| compound | theory | remark | migration energy of the Re–vacancy pair on Rh sites along [1-10] [eV] | migration energy of the Re–vacancy pair on Rh sites along [33-2] [eV] |
|---|---|---|---|---|
| Re diffusion along the Σ11 (113)[1-10] symmetric tilt grain boundary in fcc Rh | RPBE | the same calculation in r2SCAN missed its lab check | 1.24 | 2.25 |